Computed values

## α-lithium oxide(111) slab, 8.0 Å thick layer
DFT (r2SCAN) results
IP: 4.13 eV

## GaAl2P2As(010) slab (Imm2, orthorhombic), 11.8 Å thick layer
DFT (PBEsol) results
IP: 5.33 eV

## MgZnO2(110) slab (P4/mmm, tetragonal), 4.3 Å thick layer
DFT (PBE) results
IP: 4.66 eV

## In2TeSe (Cm, monoclinic), 2D slab, 2 layers thick
PBE+D3(BJ) results
remark: doubtful
IP: 5.19 eV

## GaAl4P5(100) slab (I-4, tetragonal), 17.4 Å thick layer
DFT (r2SCAN) results
IP: 5.81 eV

## GeSb2Se2Te2 (R3m, rhombohedral), 2D slab, 1 ML
hybrid DFT (HSE06) results
remark: doubtful
IP: 5.31 eV

## antimony(III) telluride, 2D slab
DFT (PBEsol) results
IP: 4.94 eV

## BiSbSeTe2 (R3m, rhombohedral), 2D slab, 1 ML
PBE+D3(BJ) results
remark: doubtful
IP: 5.09 eV

## SrCd2Sb2(11-20) slab (P-3m1, trigonal), 9.4 Å thick layer
DFT (PBEsol) results
IP: 3.97 eV

## GeSiO4(100) slab (Cmmm, orthorhombic), 9.2 Å thick layer
DFT (PBE) results
IP: 7.76 eV

## rhombohedral chromium tribromide, 2D slab, 1 ML
DFT (PBE) results
IP: 6.24 eV

## chalcopyrite copper gallium diselenide(110) slab, 5.9 Å thick layer
DFT (LDA) results
IP: 5.36 eV

## In3Ga2P4As(11-20) slab (R3m, rhombohedral), 6.2 Å thick layer
DFT (LDA) results
IP: 5.32 eV

## ScAlN2(11-20) slab (R3m, rhombohedral), 9.8 Å thick layer
rSCAN results
IP: 4.40 eV

## Sc2S2Se(100) slab (I-4m2, tetragonal), 5.7 Å thick layer
DFT (PBEsol) results
IP: 5.33 eV

## phosphorus, Sb_P in a sheet, doped with 3.12% antimony, biaxially strained in-plane by +0.8%
DFT (PBE) results
remark: doubtful
IP: 4.96 eV

## Cd4As2S(11-20) slab (P3m1, trigonal), 11.1 Å thick layer
DFT (PBE) results
IP: 4.87 eV

## Sn2GeSi(11-20) slab (R3m, rhombohedral), film thickness: 4.2 Å, termination: H
PW91 results
IP: 5.03 eV

## Be3ZnO4 (Amm2), (010) surface, 17.0 Å film
DFT (PBE) results
IP: 6.54 eV

## CdZnSe2(010) slab (Pmc21, orthorhombic), 14.4 Å thick layer
HSE06@PBE results
IP: 6.17 eV

## 4H-silicon carbide(10-10) slab, film thickness: 8.0 Å, termination: H
DFT (LDA) results
IP: 4.98 eV

## HgZnSe2(11-20) slab (P3m1, trigonal), 8.3 Å thick layer
DFT (PBE) results
IP: 5.53 eV

## Bi2Sb2SeTe5 (Pm, monoclinic), 2D slab, 1 ML
DFT (LDA) results
remark: doubtful
IP: 5.31 eV

## 2H-tungsten ditelluride, 2D slab, 3 layers thick
DFT (LDA) results
IP: 4.79 eV